With r2SCAN, we obtain for Ga5CuSc in P4/mmm a density of 6.51 g/cm³, an energy above competing phases of 30 meV/atom, a cohesive energy of 3.46 eV/atom and a states at Fermi level of 0.35 per eV per atom.
With r²SCAN+rVV10, we obtain for CuGeAsS in R3m a density of 5.10 g/cm³, an energy above competing phases of -18 meV/atom, a cohesive energy of 3.84 eV/atom and a states at Fermi level of 0.03 per eV per atom.
Calculations on InMgF5 in C2/c with r²SCAN+rVV10 yield a density of 4.29 g/cm³, an energy above competing phases of 27 meV/atom and a cohesive energy of 4.53 eV/atom.
With r2SCAN, we obtain for AlCo4 in I4/m a density of 7.69 g/cm³, an energy above competing phases of 91 meV/atom, a cohesive energy of 4.62 eV/atom and a states at Fermi level of 0.63 per eV per atom.
With r2SCAN, we obtain for AlGa4Fe in I4/mcm a density of 6.34 g/cm³, an energy above competing phases of 49 meV/atom, a cohesive energy of 3.32 eV/atom and a states at Fermi level of 0.33 per eV per atom.
Calculations on TcBa3O6 in C2/m with r2SCAN yield a density of 5.99 g/cm³, an energy above competing phases of 43 meV/atom and a cohesive energy of 5.43 eV/atom.
Calculations on BaInP in Pnma with r²SCAN+rVV10 yield a density of 5.24 g/cm³, an energy above competing phases of -17 meV/atom, a cohesive energy of 3.77 eV/atom and a states at Fermi level of 0.05 per eV per atom.
Calculations on WMgB in Cmcm with r2SCAN yield a density of 9.03 g/cm³, an energy above competing phases of 134 meV/atom and a states at Fermi level of 0.31 per eV per atom.